Computed values

We ran DD-PBE0 on HSE06 geometries on a magnesium–silicon defect pair (Mg_Zr–Si_Zr) in baddeleyite (ZrO₂) (charge -1, spin 1/2, about C1 symmetry, nucleus: Zr with 7 O at 2.04 to 2.30 Å, 2.15 Å from the atom with the most spin) (remark: this charge is never the stable one) and found that its CQ(⁹¹Zr) is -16.2 MHz and its site spin magnetisation (Voronoi-cell integration) is -0.010 electrons.
We ran harmonic transition-state theory on RPBE//rev-vdW-DF2 on AlCl₃(ads) → AlCl₂(ads) + Cl(ads) on Al-terminated RuAl(100), CO-precovered at 11.2 nm⁻² (simulation cell of 1.07 nm² in the surface plane) (remark: the saddle has no imaginary mode on a rigid slab; the layer rearranges into a higher form than its reference, and a lower one may exist; may be too fast, as any rise to the separated fragments isn't counted) and found that its log10 of the reactive sticking probability at 300 °C, assuming no blocking by the layer is -41.8.
When an N atom (in C6H18N3Si; bonded to 2 C and Si, and to Ta of the surface; one of 2 alike) of reacted SiH(NMe2)3 (split into C6H18N3Si (on Ta) and H (on Ta)) on adsorbate-free Ta (110) facet (θ = 0.81 nm⁻²) is calculated with r²SCAN on r²SCAN+rVV10 geometries (remark: other products may be lower), the ground-state Bader charge of N is -1.51 e, the Bader atomic charge q(N) in the core-hole final state, hole charge counted is -1.33 e, the Bader electron gain ΔN of the adsorbate in response to core ionization (overestimates the transferred charge) is 0.57 and the highest minus lowest initial-state N 1s core-level shift (CLS) among like atoms is 0.06 eV.
When an aluminum–aluminum defect pair (Al_Si–Al_Si) in Si₂N₂O (space group Cmc2₁, #36) (charge +1, spin 3/2, about C1 symmetry, nucleus: Al with 1 O at 1.68 Å and 3 N at 1.80 to 1.90 Å, part of the defect, 1.86 Å from the atom with the most spin) is calculated with r²SCAN on HSE06 geometries, the site spin magnetisation (Voronoi-cell integration) is -0.004 electrons.
We ran PBEsol ΔSCF on r²SCAN+rVV10 geometries on a C atom (bonded to 2 H, N and C; one of 4 alike) of intact adsorbed Hf(NEtMe)4 on adsorbate-free Ir (111) facet (θ = 0.63 nm⁻²) (remark: its lab check passed, but had no case like this; a charge-transfer final state, so the main line may lie higher) and found that its C 1s core-level binding energy (CLBE, Fermi-level reference, aligned to one measured peak) is 285.53 eV.
We ran r²SCAN+rVV10 on rescaled rev-vdW-DF2 geometries on the ferromagnetic Co(0001) surface with one top-plane Co atom replaced by Zr (remark: the same calculation in rev-vdW-DF2 missed its lab check on pure metals) and found that its substitution energy of Zr for Co relative to solid Zr and ferromagnetic bulk Co is -0.38 eV and its energy of the impurity at this site relative to the same kind of site 4.0 Å deep (negative means more stable here) is -1.14 eV.
When the wet-etch step in which aqueous H₂PO₄⁻ breaks the Si-N bond of the SiCN cluster model Si(CH₂SiH₃)(OH)₂-NHSiH₃ (3 extra explicit H2O, [etchant] = 1 M, associative pathway) is calculated with PBE0-D3(BJ)/SMD//B3LYP-D4 (remark: this method missed its lab check), the ΔG(separated reactants → reactant complex) at 25 °C is 8.1 kJ/mol, the ΔG of TS1 for Si-O bond formation at 25 °C with respect to the separate reactants is 58.5 kJ/mol, the G(adduct intermediate) − G(separated reactants) at 25 °C is 9.5 kJ/mol and the Gibbs free energy change from the separated reactants to the product complex at 25 °C is -34.9 kJ/mol.
When an ordered monolayer of the silanetriol C12H28O3Si (O-H* + R-Si(OH)3 → O-Si(OH)2R* + H2O, R = dodecyl) on Si(111), with one OH on each top Si atom (coverage 3.13 molecules nm⁻², 2 per surface cell) is calculated with rev-vdW-DF2 (remark: this kind of calculation missed its lab check; the silanes aren't cross-linked), the ML thickness (top atom of uncoated substrate to top atom of film, leaving out H) is 10.1 Å.
We ran LAK on r²SCAN geometries on an O atom (bonded to 3 Ga and 1 Zn; 3.59 Å from the defect) at an O vacancy (charge +2; the missing O was bonded to 3 Ga; nearest metals Ga at 2.7 Å, Ga at 2.7 Å, Ga at 3.3 Å, Zn at 3.3 Å and Ga at 3.3 Å) in Ga-Zn-O in the amorphous phase (Ga:Zn at. ratio 2:1) (remark: such values missed their lab check; a learned potential made the glass) and found that its C_Q (e²qQ/h) of ¹⁷O is 4.37 MHz.
When the aqueous oxidation of the Si-Si bond of Si(SiH3)2F-SiH3 (a cluster model of silicon) by H2O2 with HF (3 further explicit waters, etchant at 1 mol/L, its parts already together, multistep oxidation) is calculated with PBE0-D3(BJ)/SMD//B3LYP-D4 (remark: this method missed its lab check), the Gibbs free energy barrier at 25 °C (largest rise from the reactants or any preceding minimum) is 83.0 kJ/mol and the per-bond log10 TST rate (rate in s⁻¹) for 1 M preassociated etchant at T = 25 °C is -1.7.
We ran r²SCAN+rVV10 with HSE06 band edges on a gallium dopant on a molybdenum site in 2H-MoTe₂ (remark: a charge may not be stable; this method missed its lab check on levels) and found that its 0–0 transition energy for hole capture starting from charge state -1 is 0.64 eV, its reorganisation energy λ for hole capture by a centre of charge -1 is 0.10 eV, its average vibrational quantum for hole capture by a center of charge -1 is 13 meV, its lower bound on the HR factor for hole capture at charge -1 is 7.8, its crossing-point barrier for nonradiative multiphonon hole capture by the center in charge state -1 is 0.73 eV and its PL band width W(300 K) for hole capture by the -1 state is 0.17 eV.
When Nb solute atom at an Al lattice site, coherent TB on (111), in Al₃Sc (space group Pm3̄m, #221) (mirror-type twin boundary, with respect to the same species on its bulk site) is calculated with r²SCAN (VASP) (remark: not checked against measurements; the reference site may not be converged), the E_site at d = 0.0 Å from the fault center (neighbors: 8 Al, 4 Sc) is -0.016 eV, the E_site at d = 2.3 Å from the fault center (neighbors: 8 Al, 4 Sc) is -0.071 eV and the E_site at d = 4.7 Å from the fault center (neighbors: 8 Al, 4 Sc) is 0.022 eV.
We ran HSE06 on r²SCAN geometries on an In atom (bonded to 5 O; 3.76 Å from the defect) at an O vacancy holding one H (charge +1; as H on metal; the missing O was bonded to 2 In and 2 Zn; nearest metals Zn at 1.8 Å, Zn at 2.0 Å, In at 2.1 Å, In at 3.0 Å and In at 3.7 Å) in In-Zn-O in the amorphous phase (In:Zn at. ratio 2:1) (remark: such values missed their lab check, which had only other elements; a learned potential made the glass; includes a lasting rearrangement of the glass) and found that its C_Q(¹¹⁵In) is 133 MHz.
We ran r2SCAN meta-GGA on an O atom (bonded to 3 Ga; 3.44 Å from the defect) (the lower in shift of 2 such) at an O vacancy (charge +2; the missing O was bonded to 3 Ga; nearest metals Ga at 2.1 Å, Ga at 2.2 Å, Ga at 3.0 Å, Ga at 3.1 Å and Ga at 3.3 Å) in amorphous Ga₂O₃ (a-Ga₂O₃) (remark: not checked against measurements; a learned potential made the glass; without the cell's charged background, about 0.2 eV higher per unit of positive charge; with the core hole its sign may differ) and found that its initial-state O 1s core-level binding energy shift relative to the O average in the defect-free film is 0.14 eV and its initial-state oxygen 1s core-electron binding energy minus that of the same atom without the defect is 0.30 eV.
We ran HSE06 hybrid DFT on an arsenic–vacancy defect pair (As_Ga–Va_Ga) in zincblende GaAs (space group F4̄3m, #216) (charge 0, spin 1/2, about C1 symmetry, nucleus: As with 4 Ga at 2.45 to 2.48 Å, 4.05 Å from the atom with the most spin) (remark: probably depends on the cell's size) and found that its CQ(⁷⁵As) is 14.4 MHz, its nuclear quadrupole coupling asymmetry η is 0.46, its site spin magnetisation (Voronoi-cell integration) is 0.048 electrons, its site-projected net spin of s character (PAW sphere) is 0.001 electrons and its site-projected net spin of p character (PAW sphere) is 0.028 electrons.
When S on O's site next to a vacancy of O in monoclinic HfO2 (space group P21/c) (charge -1, spin 1/2, on the O site with 3 Hf at a mean 2.08 Å and the O site with 3 Hf at a mean 2.08 Å, about C1 symmetry, nucleus: Hf with 7 O at 2.05 to 2.24 Å, 3.38 Å from the atom with the most spin) is calculated with r²SCAN on HSE06 geometries (remark: hardly checked against measurements for such a metal; this charge is never the stable one; the orbital term is left out, and may be large; the isotropic part lacks core polarization), the ¹⁷⁷Hf isotropic hyperfine parameter a_iso is 13.2 MHz and the ¹⁷⁷Hf dipolar HFC A_dip (A∥ = A_iso + 2A_dip) is 0.48 MHz.
When the reaction Si₃H₈* → SiH₃SiHSiH₃* + H* on Si-terminated PtSi(011) (axes b < a < c) precovered with 15.8 Si per nm² (simulation cell of 1.58 nm² in the surface plane) is calculated with harmonic transition-state theory on rev-vdW-DF2 (remark: this method missed its lab check on clean surfaces' barriers; the surface itself rearranges; the layer rearranges into a lower form than its reference; an adsorbed state may be short-lived; the search may have missed a lower arrangement of the layer), the log10 of the site-normalized backward rate constant in s⁻¹ at unit coverages, 300 °C is -4.2.
We ran r²SCAN on r²SCAN+rVV10 geometries on the reaction Mg-O + H2 → Mg-H + H-O of one molecule with one Mg-O bond in non-crystalline MgSiO₃ (one representative scissile bond (2.03 Å), attacked Mg centre bound to 5 O, leaving-group O bound to 1 Si and 2 Mg at 121° and 124° to the scissile bond) (remark: barely checked against measurements; a learned potential made the glass; other bonds change too; probably about 0.2 eV too low, to judge by coupled cluster on molecules; the search is unsure in glasses with a metal) and found that its barrier height ΔE‡ relative to the infinitely separated molecule and glass is 2.33 eV and its activation energy Ea from the lowest-energy pre-reaction state at the bond is 1.90 eV.
We ran HSE06 ΔSCF on r²SCAN geometries on a Zn atom (neighbours O at 1.96, 1.96 and 2.05 Å; H at 1.68 Å; nearest metal Zn at 2.61 Å; 1.68 Å from the defect) at an O vacancy holding one H (charge -1; as H on metal; the missing O was bonded to 4 Zn; nearest metals Zn at 1.6 Å, Zn at 1.7 Å, Zn at 1.7 Å, Zn at 2.2 Å and Zn at 3.5 Å) in Ga-Zn-O in the amorphous phase (Ga:Zn at. ratio 1:5) (remark: not checked against measurements; a learned potential made the glass; metals trap two of the electrons, and in HSE06 such forms are almost never as stable as charge +1; without the cell's charged background, about 0.2 eV higher per unit of positive charge) and found that its Zn 2p core-level shift (CLS) from the mean Zn binding energy in the pristine film is 0.29 eV.
When the vanadium interstitial in zincblende Si₀.₅Ge₀.₅ (an ordered alloy, charge +1, spin 2, about Td symmetry, nucleus: Si with 4 Ge at 2.40 Å, 9.91 Å from the atom with the most spin, mean of 12 alike) is calculated with r²SCAN on HSE06 geometries (remark: the ground state is unsure; a mean over unlike nuclei or directions; the isotropic part lacks core polarization), the ²⁹Si a_iso is -0.63 MHz and the anisotropic part b of the silicon-29 hyperfine interaction (where A∥ = a + 2b) is -0.03 MHz.
When the V_SiH_3 complex near the SiO₂/Si(001) interface (model 2) (distance from interface 1 into the Si: 2.7 Å) is calculated with HSE06 hybrid DFT (remark: one site in one model; includes a wider rearrangement of the stack; not checked against measurements), the energy required to remove 3 H as free atoms, with the charge staying at +1 is 8.92 eV, the energy required to remove 3 H as free atoms, with the charge staying at 0 is 8.70 eV, the energy required to remove 3 H as free atoms, with the charge staying at -1 is 8.19 eV, the E_bind (positive = bound) referenced to 3 H atoms in vacuum, EF = EV of Si is 8.92 eV, the binding energy of 3 H atoms with respect to free atoms, positive for bound, Fermi level at the middle of the Si band gap is 8.70 eV and the binding energy vs. 3 free H atoms (bound if > 0), Fermi energy at the conduction-band minimum of Si is 8.21 eV.
When WC (space group P6̄m2, #187) (structure type WC, equal biaxial tensile strain parallel to (101̄0), stress-free along the normal) is calculated with DFT (PBEsol) (remark: not checked against measurements; in r2SCAN an instability sets in before the peak), the ideal biaxial tensile strength σid (first peak in true stress) is 70.6 GPa and the engineering strain at the ideal biaxial strength is 16 %.
We ran HISS on Cd on Ti's site in tetragonal SrTiO3 (space group I4/mcm) (net spin 0 μB at charge 0 and 1 μB at charge -1) (remark: one charge is never the lowest (negative U); one vibration describes it poorly; depends on the cell's size; may include a distortion of the host itself; from an extrapolated curve; such barriers missed their lab check, and real ones can be far lower) and found that its Marcus activation energy for electron capture by the defect in charge state 0 is 0.17 eV, its classical hole capture barrier at charge -1 from the configuration coordinate diagram is 0.26 eV and its non-radiative hole-capture barrier by Marcus theory, starting from charge state -1 is 0.27 eV.
When a germanium–vacancy defect pair (Ge_Y–Va_O) in C-type Y₂O₃ (defect charge -3, Y site with CN = 6, host d(Y–O) = 2.25–2.33 Å) is calculated with r2SCAN meta-GGA (remark: such values missed their lab check), the initial-state O 1s core-level shift ΔEB with respect to the perfect crystal for the atom at 2.3 Å from the defect centre is -0.33 eV, the initial-state O 1s core-level shift ΔEB with respect to the perfect crystal for the atom at 3.1 Å from the defect centre is -1.27 eV, the initial-state O 1s core-level shift ΔEB with respect to the perfect crystal for the atom at 3.3 Å from the defect centre is -1.55 eV, the initial-state O 1s core-level shift ΔEB with respect to the perfect crystal for the atom at 3.4 Å from the defect centre is -1.54 eV, the initial-state O 1s core-level shift ΔEB with respect to the perfect crystal for the atom at 3.6 Å from the defect centre is -0.54 eV and the initial-state O 1s core-level binding-energy shift relative to the perfect crystal, averaged over 2 atoms 3.7 Å from the defect center is -0.57 eV.
We ran ωB97M-V//r²SCAN+rVV10 with a CCSD(T) cluster correction on the reaction Si3H8(g) + H* → SiH3* + Si2H6(g) (exchange with a surface group; the two bonds swap partners) at a surface Sn atom next to Ge on H/Ge(001)-(2×1) (2.56 nm² slab cell) (remark: not checked against measurements) and found that its energy barrier measured from the adsorbed state is 2.03 eV, its transition state energy with respect to the isolated reactants is 1.44 eV, its Eb,rev referenced to the adsorbed products is 2.29 eV and its overall barrier height, largest energy difference between any state and a later, higher one, counting desorption is 2.03 eV.
When a Ga atom (bonded to 4 O at 1.84 to 1.92 Å) in amorphous InGaZnO_x (In/Ga/Zn molar ratio 1/1/4) (pristine structure from quench run 5) is calculated with HSE06 on r²SCAN geometries (remark: such values missed their lab check; a learned potential made the glass), the ⁷¹Ga quadrupole coupling constant (C_Q) is -15.2 MHz.
When a complex of one oxygen vacancy and 2 fluorine atoms near the interface of SiO₂ on GaN(11̄00) (depth in a-SiO₂ = 0.7 Å, relative to interface 1) is calculated with TASK (remark: one site in one model; shallow levels aren't counted), the equilibrium trap charge state with the Fermi level at Ev of GaN is 1 e and the charge state with the lowest formation energy for EF at the CBM of GaN is 0.00 e.
When the reaction Rh(MeCp)(chd)* → Rh(cyclo[CH2CHCHCHCHCH])(MeCp)* + H* on Rh(111) (chd: 1,3-cyclohexadiene) is calculated with harmonic transition-state theory on optB88-vdW//rev-vdW-DF2 (remark: the same calculation in rev-vdW-DF2 missed its lab check on barriers; an adsorbate's ring lies on the surface, and has nearly left its metal), the log10 of the site-normalized backward rate constant in s⁻¹ at unit coverages, 300 °C is -11.9.
We ran r²SCAN+rVV10 on a substrate-free Hf₀.₅Zr₀.₅O₂ film 6 cation layers thick, cut parallel to the (101) plane of the tetragonal P42/nmc crystal (3.6 × 3.6 × 5.2 Å cell for indexing, Hf and Zr alternating by plane, bare, 1 Ba replacing Hf and 1 V_O per 45 Å² cell, dopants in the middle layers of the film) (remark: not checked against measurements; includes the doped film's leaving its phase) and found that its mean change on doping in the bond vectors of cation layer 1, counted from the surface, mean of both faces is 0.51 Å, its mean change on doping in the bond vectors of cation layer 2, counted from the surface, mean of both faces is 0.54 Å and its mean change on doping in the bond vectors of cation layer 3, counted from the surface, mean of both faces is 0.54 Å.
When Ta in solid solution in NbC (space group Fm3̄m, #225) (rich limits from the elemental reference phases or the onset of spontaneous vacancy formation, neglecting secondary compound phases) is calculated with r2SCAN meta-GGA (remark: this method missed its lab check; this route is in doubt), the equilibrium Ea for Nb-vacancy-assisted diffusion from the ground-state site, Nb-rich is 8.22 eV and the equilibrium activation energy for diffusion by the Nb vacancy mechanism, relative to its most stable site (C-rich limit) is 8.16 eV.
When a vacant osmium site at a basal (0001) fault of type I2 in Os (space group P6₃/mmc, #194) is calculated with r2SCAN meta-GGA, the relaxation volume far from the fault is -4.0 Å^3.
When an O atom (bonded to 1 In and 2 Ga; 2.40 Å from the defect) at an O vacancy (charge +2; the missing O was bonded to 1 In and 2 Ga; nearest metals Ga at 1.7 Å, Ga at 1.8 Å, In at 2.1 Å, Ga at 2.9 Å and Ga at 3.2 Å) in In-Ga-O in the amorphous phase (In:Ga at. ratio 1:1) is calculated with LAK on r²SCAN geometries (remark: such values missed their lab check; a learned potential made the glass; includes a lasting rearrangement of the glass), the C_Q (e²qQ/h) of ¹⁷O is 4.85 MHz.